First-principles data

Task: estimate the PBEsol ΔSCF on HSE06 geometries result for an O atom (bonded to 2 Si at 1.63 to 1.64 Å with an angle of 143°; 4.3 Å from the defect's centre; 0.6 Å into the amorphous SiO2 from the Si0.75Ge0.25/SiO2 interface at the channel's upper face) at a Si vacancy with added H (charge 0; spin moment 1 μB; 2.7 Å into the Si0.75Ge0.25 from the Si0.75Ge0.25/SiO2 interface at the channel's upper face) in a stack of HfO2/SiO2 on Si0.75Ge0.25(001) pseudomorphically strained to Si (remark: atoms' shifts narrowly missed their lab check; one small model of the interface; the alloy is an ordered stand-in; the mean of any spin-split line).
Answer: O 1s XPS peak shift on the binding-energy scale, measured from the mean position inside the defect-free amorphous SiO2 covering the top of the channel -0.68 eV

Task: estimate the r2SCAN result for an O atom (bonded to 1 Ga and 2 Zn; 2.85 Å from the defect) at an O vacancy holding one H (charge -1; as H on metal; the missing O was bonded to 4 Zn; nearest metals Zn at 1.8 Å, Zn at 1.8 Å, Zn at 2.0 Å, Zn at 2.2 Å and Ga at 3.1 Å) in amorphous gallium zinc oxide with an atomic Ga:Zn ratio of 1:2 (remark: not checked against measurements; a learned potential made the glass; it may ionize in a larger cell; metals trap two of the electrons, and in HSE06 such forms are almost never as stable as charge +1; without the cell's charged background, about 0.2 eV higher per unit of positive charge; with the core hole its sign may differ).
Answer: initial-state O 1s core-level binding energy shift relative to the O average in the defect-free film -0.56 eV and O 1s BE shift (initial state only, same atom, defective minus pristine) -0.15 eV

Q: What does HSE06 give for F_i in a-In2O3 (remark: a learned potential made the glass; not checked against measurements; a lower hop is often missed; one hop doesn't show how mobile it is)?
A: The site-to-site standard deviation of the lowest single-hop migration barrier of F in charge state -1 is 0.38 eV.

Q: What does r2SCAN on HSE06 geometries give for the N-Nb pair (N_{O}–Nb_{Hf}) in monoclinic HfO2 (charge +1, spin 1/2, on the O site with 3 Hf at a mean 2.08 Å, about C1 symmetry, nucleus: N with 1 Nb at 2.01 Å and 2 Hf at 2.17 to 2.23 Å, part of the defect and with the most spin) (remark: this charge is never the stable one)?
A: The ¹⁴N quadrupole coupling constant e²qQ/h is 5.96 MHz and the Voronoi spin population of the atom is 0.808 electrons.

Q: What does r2SCAN ΔSCF on r2SCAN+rVV10 geometries give for an O atom (bonded to O, and to Ge of the surface; one of 2 alike) of intact adsorbed O3 on bare Ge(100) in the p(2×2) buckled-dimer reconstruction (coverage 0.78 per nm²) (remark: not checked against measurements; at best metastable, as a reacted form is lower; less sure, as electrons probably drifted into a level that the hole pulls down)?
A: The O 1s binding energy minus that of O bonded to O in gaseous O3 is -5.70 eV and the final-state contribution to the O 1s core-level shift relative to O bonded to O in gas-phase O3 is -3.68 eV.

Task: estimate the transition-state theory on r2SCAN+rVV10 result for the ligand transfer O* + TiF4 → O-TiF3* + F*, which hands F to a top Zr atom (originally bonded to 6 O) on adsorbate-free m-ZrO2(-111) (1.33 nm² cell) (remark: not checked against measurements).
Answer: log10 of the surface reaction rate constant in s⁻¹ at 150 °C, from the adsorbed state 9.6, log10 of the surface reaction rate constant in s⁻¹ at 250 °C, from the adsorbed state 10.4 and log10 of the surface reaction rate constant in s⁻¹ at 350 °C, from the adsorbed state 10.9

Q: What does HSE06 on r2SCAN geometries give for an O atom (bonded to 2 In and 2 Ga at 1.87 to 2.59 Å) in amorphous multicomponent oxide with In, Ga and Zn cations in a mole ratio of 2:3:1 (defect-free, quenched sample 3) (remark: such values missed their lab check; a learned potential made the glass)?
A: The ¹⁷O C_Q is 4.00 MHz.

Q: What does r2SCAN+rVV10 give for the band of the symmetric C-H stretch of CH3 bonded to C (2 modes per cell) at the reacting site after the step O-HfCl3* + iPrOH → O-HfCl2(OiPr)* + HCl (earlier: HfCl4 binds at O-H and loses Cl as HCl) on α-cristobalite SiO2(101) surface with 4.9 single silanol groups per nm² (1.6 nm² cell) (remark: not checked against measurements; the product may have lower forms)?
A: The IR intensity per cell with the field normal to the surface is 5.9 km/mol.

Q: What does PBE0-D4//rev-vdW-DF2 give for solid Hf(C11H19O4)2(NMe2)2 (C11H19O4 has SMILES CC(C)(C)OC(=O)C=C([O-])OC(C)(C)C) (molecular crystal, space group P-1, 4 formula units per primitive cell, hypothetical packing copied from the Ti analogue) (remark: the same calculation in rev-vdW-DF2 missed its lab check on differences between like compounds)?
A: The ΔE_sub (static, no vibrations) is 119.2 kJ mol⁻¹, the latent heat of sublimation at 298 K, estimated by subtracting 2RT from the static energy is 114.2 kJ mol⁻¹ and the D4 term of the sublimation energy excluding zero-point and thermal effects is 140.6 kJ mol⁻¹.

Task: estimate the harmonic transition-state theory on optB88-vdW//rev-vdW-DF2 result for N2H4* + Cl* → NH2NH* + HCl* on Rh(211) predosed to 5.6 Cl per nm² (1.07 nm² cell) (remark: the same calculation in rev-vdW-DF2 missed its lab check on clean surfaces' barriers).
Answer: log10 of the forward rate constant in s⁻¹ at 200 °C, per site at unit coverages -1.6, log10 of the forward rate constant in s⁻¹ at 300 °C, per site at unit coverages 1.1, log10 of the forward rate constant in s⁻¹ at 400 °C, per site at unit coverages 3.0 and lg(k_rev/s⁻¹) at 300 °C, site-normalised, unit coverages 6.3

Q: What does HSE06 on r2SCAN geometries give for Ge-doped MgZnO2 (Pmc2₁), 6.25% Ge_Mg, 1.3×10²¹ cm⁻³ (ordered alloy, periodic array of neutral dopants, at the undoped r2SCAN lattice, no spin-orbit coupling) (remark: not checked against measurements; the valence band edge is ill-defined)?
A: The valence band edge shift due to doping (lowest split component) is -0.087 eV, the spectral weight in the lowest-energy level arising from valence band edge splitting is 66 %, the doping-induced shift of the second-lowest VBM-derived level is 0.225 eV and the spectral weight in the next-to-lowest level arising from valence band edge splitting is 22 %.

Task: estimate the HSE06 ΔSCF result for a Zn atom (bonded to 3 O at 2.01 to 2.15 Å and 1 In at 2.65 Å; 1.7 Å from the defect's centre; 0.1 Å into the amorphous In3GaZn2O8 from the interface) at an O vacancy (charge 0; 0.4 Å into the amorphous HfO2 from the interface) in a stack of bilayer of a-HfO2 on top of a-In3GaZn2O8 (remark: atoms' shifts narrowly missed their lab check; one small model of the interface).
Answer: core-level shift (CLS) of Zn 2p from its mean binding energy inside the pristine (defect-free) amorphous In3GaZn2O8 -0.11 eV

Q: What does RPBE give for adsorbed H2O2 on bare Ni(111) (coverage 1.20 per nm², intact) (remark: at best metastable, as a reacted form is lower in r2SCAN+rVV10)?
A: The shortest O(adsorbate)-Ni(surface) bond length is 2.21 Å.

Task: estimate the BEEF-vdW on rev-vdW-DF2 geometries result for an ordered monolayer of the thiol C2H6S (R-SH → RS* + H*, R = ethyl, H* on a surface anion) on bare AlN(10-10) surface (3.24 molecules per nm², 1 per cell) (remark: this kind of calculation missed its lab check; such changes were mostly too negative).
Answer: Φ_coated − Φ_uncoated (step in E_vac at zero band bending) -0.78 eV

Task: estimate the DD-PBE0 on HSE06 geometries result for an interstitial Mo atom (Mo_{i}) in alpha-Al2O3 (charge +2, spin 1, about S6 symmetry, nucleus: Al with 6 O at 1.81 to 2.03 Å, 2.88 Å from the atom with the most spin, mean of 6 alike).
Answer: e²qQ/h of ²⁷Al -2.50 MHz and Voronoi spin population of the atom 0.004 electrons

Task: estimate the RPBE on r2SCAN geometries result for the La–vacancy pair moving on the Ti sublattice in Ti2CN in I41/amd, no. 141 (an ordered alloy) (remark: the same calculation in r2SCAN missed its lab check; diffusion in real samples may be far faster).
Answer: activation energy for diffusion including the vacancy formation energy relative to bulk titanium 8.69 eV